DFT results

formula & symmetry & system & functional & remark & result & experiment \\
\hline
Zn₂ZrSc(110) slab & P4/mmm, No. 123 & t_film = 6.9 Å & BLYP & - & work function φ 2.6 eV & - \\
ZrTiMo2C4 & C2/m & - & HSE06 & doubtful: it includes the strain energy of another functional's geometry & formation energy from the elements -0.5 eV atom⁻¹ & - \\
W2MoSiC4 & P3m1 & (11-20) surface, 6.2 Å film & r2SCAN & doubtful: the cells may differ in a second way, such as a distortion that only some of them made, so their differences needn't come from the stated change & density of states N(E) averaged over approximately E_F ± 0.2 eV 0.310 states/eV per atom & - \\
Al₈CoLa₂ & P4/mmm, No. 123 & neutral Al monovacancy (site 3 of 3), 33-site supercell, all Δμ = 0 relative to the elemental phases & PBEsol & - & formation enthalpy 1.9 eV & - \\
CuInGa4O8 & F-43m & neutral In-on-Ga antisite, 28-atom cell, from the pure elements & r2SCAN & - & formation enthalpy 1.1 eV & - \\
CuIr₈(110) slab & I4/mmm, No. 139 & t_film = 22.9 Å & PET-OMAD-S (machine-learned potential) & - & surface energy 3.0 J m⁻² & - \\
Y2PdAg & P4/mmm & - & v2-sregTM & - & calculated bandgap 0.0 eV & - \\
Ga8AsSb7 & Amm2 & neutral As-on-Sb antisite (site 3 of 4), 32-atom cell, from the pure elements & r2SCAN+rVV10 & - & formation enthalpy -0.3 eV & - \\
Al & - & (0001)-oriented slab, ~14 Å thick, outermost Al replaced by In & LDA & doubtful & density of states N(E) averaged over approximately E_F ± 0.2 eV 0.485 states/eV per atom & - \\
α-TeO₂ & - & substitutional P impurity at the Te site, on 1 of 8 sublattice sites & PBEsol & - & substitution energy -1.8 eV & - \\
MoTaN & P4/nmm, No. 129 & substitutional La impurity at the Ta site, doped with 25% lanthanum & LDA & - & density of states N(E) averaged over approximately E_F ± 0.4 eV 0.369 states/eV per atom & - \\
GaSc(100) slab & Cmcm, No. 63 & t_film = 4.0 Å & r2SCAN+SOC & - & work function φ 3.4 eV & - \\
thortveitite-type Y₂Si₂O₇ & - & substitutional Rh impurity at the Si site, on 1 of 6 sublattice sites & OFR2 & - & total magnetic moment per cell 1 μ_B; largest local magnetic moment (spin contribution) 0.546 μ_B & - \\
ordered Mg₀.₂₅Zn₀.₇₅Te(112̄0) slab & P3m1, No. 156 & t_film = 6.5 Å & r2SCAN & - & conduction band minimum below the vacuum level 3.3 eV & - \\
Cs2RuO2Cl4 & I4/mmm & - & SevenNet-0 (machine-learned potential) & - & formation energy from the elements -1.3 eV atom⁻¹ & - \\
Co₂Mn & Cmcm, No. 63 & - & LDA & doubtful: it includes the strain energy of another functional's geometry & formation energy from the elements -0.1 eV atom⁻¹ & - \\
AlPt₂Ti & - & (110)-oriented slab, ≈8-Å-thick layer & HSE06 & - & calculated bandgap 0.0 eV & - \\
CuLa₃N₃ & P4/mmm, No. 123 & neutral La monovacancy (6-fold site), supercell size: 28 atoms & HISS & - & density of states N(E) averaged over approximately E_F ± 0.4 eV 0.127 states/eV per atom & - \\
Zn₂Ca₂SrSi₂(112̄0) slab & R3̄m, No. 166 & t_film = 8.3 Å & PBEsol & - & work function φ 3.2 eV & - \\
Mo₂CuYO₈ & P1̄, No. 2 & - & evGW0@r2SCAN & - & n at 193 nm 1.954; imaginary refractive index (193 nm) 1.412 & - \\
ordered VW₀.₅Mo₀.₅Te₄ & P3m1, No. 156 & neutral Te monovacancy (site 7 of 8), supercell size: 48 atoms & r2SCAN+rVV10 & doubtful: the moment doesn't fit the electron count, so bands are partly filled on this k-mesh & calculated electronic gap between occupied and empty levels 0.000 eV & - \\
Al₂GaCa₂ & C2/m, No. 12 & - & r2SCAN+SOC & - & calculated bandgap 0.0 eV & - \\
ordered Hf₁.₅Zr₀.₅BiAs & P3m1, No. 156 & substitutional Si impurity at the As site (next to 6 Hf), on 1 of 8 sublattice sites & PET-OMAD-S (machine-learned potential) & - & substitution energy 0.4 eV & - \\
Ga₃NiPt₄La₂ & C222, No. 21 & substitutional Pb impurity at the Ga site (5-fold site), on 1 of 9 sublattice sites & HSE06 & - & density of states N(E) averaged over approximately E_F ± 0.4 eV 0.402 states/eV per atom & - \\
BaRh3Ge2 & Imma & As substituting for Ge, 1 in 12 & optPBE-vdW & - & density of states N(E) averaged over approximately E_F ± 0.4 eV 0.387 states/eV per atom & - \\
Sn₂Zn₂NAs₃ & C2, No. 5 & substitutional In impurity at the Zn site, on 1 of 8 sublattice sites & r2SCAN & - & cell length a 12.45 Å; lattice parameter b 5.665 Å; c 5.637 Å; average nearest-neighbor distance at the doped site 2.212 Å; change in average atomic volume 2.236 % & - \\
Fe4Ir3Ni & C2/m & Cu substituting for Fe, 1 in 16 & PBEsol & not the ground state & cell length a 5.207 Å; lattice parameter b 5.206 Å; c 7.618 Å; average bond length at the dopant site (12 nearest neighbors) 2.600 Å; change in average atomic volume 0.113 % & - \\
CdPb₅S₆(101̄0) slab & P3̄m1, No. 164 & t_film = 10.7 Å & LDA & - & ionization potential 5.1 eV & - \\
ordered Si₀.₅Sn₀.₅(001) slab & I2₁3, No. 199 & hydrogen-terminated film, 14.3 Å thick & r2SCAN & - & work function φ 4.4 eV & - \\
Co₂MgAs₂ & Fmmm, No. 69 & - & PBEsol+SOC & - & net magnetization 0.2 Bohr magnetons per atom & - \\
Cu₃Ge(101̄0) slab & P6₃/mmc, No. 194 & t_film = 13.6 Å & r2SCAN & - & work function φ 4.7 eV & Cu3Ge (Pmmn): work function 4.47 eV (epitaxial film on sapphire, average value, Kelvin probe force microscopy) \\
L12 Pb₃U & - & substitutional Cd impurity at the Pb site, on 1 of 24 sublattice sites & HSE06 & not the ground state & density of states N(E) averaged over approximately E_F ± 0.4 eV 0.474 states/eV per atom; near-E_F spin polarization 9.27 %; total magnetic moment per cell 23.42 μ_B; largest local magnetic moment (spin contribution) 2.724 μ_B & - \\